Simulation summary

ZrO2 (P42/nmc), Ru on Zr's site by HSE06 hybrid DFT => closest ruthenium–oxygen distance, charge state +4 1.80 Å, displacement of Ru from the lattice site in charge state +4 0.19 Å, closest ruthenium–oxygen distance, charge state +1 1.89 Å, displacement of Ru from the lattice site in charge state +1 0.38 Å, closest ruthenium–oxygen distance, charge state 0 1.91 Å, displacement of Ru from the lattice site in charge state 0 0.36 Å